First-principles data

Calculations on a (010)-oriented surface of Ga2Si2O7 (P2_1/c, No. 14) (t_film = 9.4 Å) with GGA-PBEsol yield an ionization potential (IP) of 7.80 eV. With GGA-PBEsol, we obtain for a (001)-oriented surface of RhSbS (P2_13, No. 198) (t_film = 6.0 Å) an ionization potential (IP) of 4.82 eV. With PBEsol+D3(BJ), we obtain for a (010)-oriented surface of ordered GaP0.5Sb0.5 (Cm, No. 8) (t_film = 10.2 Å) an ionization potential (IP) of 4.84 eV. With DFT-LDA, we obtain for a (100)-oriented surface of InLi2SbSe4 (I-4m2, No. 119) (t_film = 8.4 Å) an ionization potential (IP) of 4.91 eV. Calculations on the (100) surface of SrAg2Te2 (I4/mmm) (8.4 Å film) with HISS yield an ionization potential (IP) of 4.62 eV. With r2SCAN+rVV10, we obtain for a freestanding sheet of CoI3 (C2/m, No. 12) (2 layers thick) an ionization potential (IP) of 5.74 eV. Calculations on a (001)-oriented surface of PdRb2H2 (I4/mmm, No. 139) (t_film = 12.7 Å) with GGA-PBEsol yield an ionization potential (IP) of 1.96 eV. With DFT-LDA, we obtain for a freestanding sheet of SnZrTe4 (Cmc2_1, No. 36) (2 layers thick) an ionization potential (IP) of 4.62 eV. Calculations on a sheet of In3Ga3SSe5 (Cm) (1 layer) with DFT-LDA yield an ionization potential (IP) of 5.88 eV. Calculations on a (100)-oriented surface of CdSr2PAs (Cmc2_1, No. 36) (t_film = 8.7 Å) with r2SCAN+D4 yield an ionization potential (IP) of 3.71 eV. Calculations on a (100)-oriented surface of ZnMg2O3 (Cmc2_1, No. 36) (t_film = 9.8 Å) with r2SCAN meta-GGA yield an ionization potential (IP) of 5.61 eV. With rVV10, we obtain for a sheet of ZrTeHI (R3m) (1 layer) (remark: doubtful) an ionization potential (IP) of 4.60 eV. With r2SCAN meta-GGA, we obtain for a (110)-oriented surface of GaNbO4 (gallium niobate) (Pnc2, No. 30) (t_film = 8.5 Å) an ionization potential (IP) of 8.53 eV. Calculations on a (101)-oriented surface of ZrMgN2 (I4_1/amd, No. 141) (t_film = 4.0 Å) with TM yield an ionization potential (IP) of 4.21 eV. Calculations on a (11-20)-oriented surface of LaLuO3 (lanthanum lutetium oxide) (P3m1, No. 156) (t_film = 5.6 Å) with GGA-PBEsol yield an ionization potential (IP) of 3.95 eV. With DFT-LDA, we obtain for a sheet of Na2PtI6 (R-3) (1 layer) an ionization potential (IP) of 6.51 eV. Calculations on a (010)-oriented surface of In2ScN3 (Immm, No. 71) (t_film = 7.0 Å) with HSEsol yield an ionization potential (IP) of 4.60 eV. With r2SCAN+D3(BJ)-ATM, we obtain for a sheet of WMoS3Se (Pmc21) (2 layers) (remark: doubtful) an ionization potential (IP) of 5.85 eV. Calculations on a (10-10)-oriented surface of Mg2K2Si2O7 (P-31m, No. 162) (t_film = 13.2 Å) with DFT-LDA yield an ionization potential (IP) of 4.03 eV. With HSE06 hybrid DFT, we obtain for a (100) film of BiAlO3 (about 8 Å thick (on the ordered crystal's own axes), with Sc for the outermost Bi) an ionization potential (IP) of 6.63 eV. With HISS, we obtain for a neutral missing germanium atom (v_Ge) in a sheet of GeS (germanium monosulfide) (32-atom host supercell) (remark: doubtful) an ionization potential (IP) of 6.52 eV. With vdW-DF3-opt2, we obtain for the (010) surface of HfSn2GeO8 (Cmmm) (10.0 Å film) an ionization potential (IP) of 7.36 eV. Calculations on a (11-20)-oriented surface of GaZnAsS (R3m, No. 160) (t_film = 17.6 Å) with sX-LDA yield an ionization potential (IP) of 5.74 eV. With r2SCAN meta-GGA, we obtain for a (11-20)-oriented surface of ScYRb2S4 (P-3m1, No. 164) (t_film = 5.9 Å) an ionization potential (IP) of 4.27 eV.